According to r²SCAN, PbNa2Sb2 (No. 72) has a calculated energy band gap of 0.00 eV.
At the DD-r2SCANH level, ordered YAl0.5Ga0.5WO6 (No. 147) (lattice parameters set to Sc2AlGaW2O12 values) shows a calculated energy band gap of 5.47 eV.
According to PBEsol+D3(BJ), CGe2Si5 (I-42m) (+2.25% shear strain between [110] and [001]) (remark: doubtful: the gap is so narrow that the bands may be crossed or inverted) has a calculated energy band gap of 0.02 eV.
At the HISS level, B3PAsSb (No. 156) shows a calculated energy band gap of 1.33 eV.
At the mBEEF level, Ga2Al2As3Sb (C2) (-2% biaxial strain in the (001) plane) shows a calculated energy band gap of 1.31 eV.
According to r2SCAN+rVV10, Pb4SnSTe4 (R-3m) (+1% biaxial strain in the (10-10) plane) has a calculated energy band gap of 0.45 eV.
According to HSE, AgCuSn (Amm2) has a calculated energy band gap of 0.00 eV.
According to r²SCAN, AlGaNAs (No. 9) (lattice parameters set to GaAlNP values) has a calculated energy band gap of 1.71 eV.